Within r2SCAN meta-GGA, Ba3Zn4 (Cmcm, #63) is found to have a density ρ of 5.17 g cm⁻³, a decomposition energy (negative if stable) of 36 meV/atom, a cohesion energy of 1.89 eV/atom and a DOS at the Fermi level of 0.70 per eV per atom.

Fe4RhGe (P4/mmm) (j: 1.4, double counting: fixed, bands: r2scan, kelvin: 600) was studied in r2SCAN+DMFT at 600 K with J = 1.4 eV and a fixed double counting, paramagnetic, with an assumed rate for phonons, where its DMFT-calculated dc resistivity in the PM phase at 600 K equals 149 μΩ-cm and its paramagnetic-state thermoelectric power at 600 K from dynamical mean-field theory equals 3.7 μV K⁻¹.

Within r2SCAN meta-GGA, Ti5ON4 (I4/m, #87) is found to have an average volume per atom of 9.6 Å^3/atom.

Within derived from AMSET without the carriers' screening of phonons (r2SCAN's bands fitted to HSE06's, with spin-orbit coupling), and from the phonons' Boltzmann equation (r2SCAN+rVV10), Cd3Te2Se (Cc, #9) is found to have a peak n-type ZT at 600 K with the lattice thermal conductivity scaled from 300 K of 0.156.

Zr5S2 (C2/c, #15) was studied in r2SCAN meta-GGA, where its formation energy per atom equals -1.01 eV/atom.

Within r2SCAN+rVV10, the NbCrGe (10-11) surface (P-62m, #189) is found to have a specific surface energy of 2.36 J/m^2.

LiAg2Ge (Fm-3m, #225) was studied in r2SCAN meta-GGA, where its formation energy per atom equals -0.12 eV/atom.

NbTeSe (R3m) was studied in r2SCAN, for the best-conducting or the mean polarisation, where its threshold energy for interband transitions to give ε″ = 1 (most conductive or averaged polarisation) equals 0.62 eV.

Within r2SCAN+rVV10, Ba(SH)Br (P63mc, #186) is found to have a density ρ of 3.59 g cm⁻³, a decomposition energy (negative if stable) of 51 meV/atom and a cohesion energy of 3.90 eV/atom.

stannite Cu2BeSnS4 was studied in HSE06 hybrid DFT, where its calculated lowest direct bandgap equals 1.29 eV, its density ρ equals 4.30 g cm⁻³ and its decomposition energy (negative if stable) equals 8 meV/atom.

LiAgGeF6 (P-31c, #163) (wavelength: 193, thickness: 2000, diameter: 50, bias: 3, gap: HSE06, bands: semilocal, hole mobility: 0.68) was studied in AMSET (on r2SCAN's bands) (remark: with an input set by hand), where its μ_e in the photodiode equals 11.1 cm² V⁻¹ s⁻¹.

Within AMSET without the carriers' screening of phonons (r2SCAN's bands fitted to HSE06's, with spin-orbit coupling), CdGa4As4Se (R3m, #160) is found to have a Seebeck coefficient calculated with AMSET at 600 K and an electron concentration of 10¹⁹ cm⁻³ of -94 μV K⁻¹, a Fröhlich scattering rate for electrons in the pristine material at 600 K of 15.7 per ps, a relative contribution of polar optical phonons to electron scattering in the pure crystal at 600 K of 92 % and a σ (AMSET, n_e = 10¹⁹ cm⁻³, T = 600 K) of 938 S/cm.

Bi2Te4O11 (C2/c, #15) was studied in HSE06 hybrid DFT (remark: without LO-TO splitting), where its highest-frequency Γ mode without LO–TO splitting equals 794 cm-1.

Cs2NaInBi2 (Ibam, #72) was studied in r2SCAN+rVV10, where its density ρ equals 5.61 g cm⁻³, its decomposition energy (negative if stable) equals -44 meV/atom and its cohesion energy equals 2.31 eV/atom.

Within DFT (PBEsol), the Dy5AuTl4 (2 1 5) surface (P4/mmm, #123) is found to have an electron work function of 3.43 eV.

brannerite-type copper(II) metavanadate (C2/m, #12) was studied in HSE06 hybrid DFT, where its calculated lowest direct bandgap equals 3.33 eV.

Ca2ZnO3 (Cmcm) was studied in r2SCAN meta-GGA, where its magnetic moment equals 0.00 μB/atom.

Within r2SCAN+rVV10, MgZnS2 (Pmn21, #31) is found to have a magnetic moment of 0.00 μB/atom.

Within AMSET without the carriers' screening of phonons (r2SCAN's bands fitted to HSE06's, with spin-orbit coupling), Mg5CdO6 (C2/m) is found to have a relative contribution of polar optical phonons to electron scattering in the pure crystal at 900 K of 99 %, an n-type power factor anisotropy at 900 K (AMSET, best-axis peak over worst-axis value at the same doping) of 1.0, an n-type PF_max at 900 K (AMSET, best axis) of 2.0 μW/(cm K²), a σ (AMSET, n_e = 10¹⁹ cm⁻³, T = 900 K) of 16 S/cm and an AMSET carrier mobility at an n-type doping level of 10¹⁹ cm⁻³ and T = 900 K of 10 cm² V⁻¹ s⁻¹.

LaNi2Rh3 (P6/mmm, #191) was studied in r2SCAN meta-GGA, where its r2SCAN square-wire resistivity ρ (w = 8 nm, T = 300 K, any SOC correction included) equals 32.9 μΩ-cm, its τ_Drude (300 K, r2SCAN, SOC-corrected where applicable) equals 8.6 fs, its phonon-limited resistivity at 77 K from the Ziman formula (r2SCAN, including any spin-orbit correction) equals 4.42 μΩ-cm, its unscreened plasma frequency ω_p from the r²SCAN functional equals 4.77 eV, its relative increase in electron-phonon resistivity with temperature at 300 K in r²SCAN (spin-orbit correction included, if any) equals 0.356 % per K and its resistivity anisotropy ρ_max/ρ_min (r2SCAN, with any spin-orbit correction) equals 1.05.

Within r2SCAN meta-GGA, InMoO3 (P-1) is found to have an elastic shear modulus of 61 GPa and a Young's modulus E of 163 GPa.

Within r2SCAN meta-GGA, Sr3Cu4 (Cmcm) is found to have a magnetic moment of 0.00 μB/atom.

Sr2Mn2CuAs2O2 (I-4m2, #119) was studied in r2SCAN meta-GGA, where its density ρ equals 5.75 g cm⁻³, its decomposition energy (negative if stable) equals -27 meV/atom, its cohesion energy equals 4.42 eV/atom and its DOS at the Fermi level equals 0.14 per eV per atom.

Cs2Mg3SnP4 (Cm) was studied in HSEsol, where its calculated VBM–CBM gap equals 0.77 eV.